Computed values

vdW-DF-C09 gives intermetallic SrPb2Bi (P4/mmm) (remark: doubtful: the differences between the cells may be largely numerical noise or rounding; without LO-TO splitting) a highest Γ-point phonon frequency of 128 cm-1.
CHGNet 0.3.0 (machine-learned potential) predicts that ordered Cu2HgSi0.5Ge0.5S4 (Pm) (uniaxial strain ∥ [100]: +1%) (remark: without LO-TO splitting) has a highest Γ-point phonon frequency of 360 cm-1.